According to r2SCAN+rVV10, tricarbonyl(trimethylenemethane)ruthenium adsorbed on a full inhibitor layer of diethyl disulfide (bound by Et2S2 → 2 C2H5S*; 2.8 per nm²), less one molecule per cell, on clean TiN(100) (1.78 nm² of surface per supercell) has a shortest O–Ti distance between the molecule and the surface (O in the molecule, Ti in the surface) of 2.48 angstrom, a height of the precursor's Ru relative to the undisturbed layer's topmost non-H atom of 0.8 angstrom and a Bader net charge of the adsorbate of -0.06 e.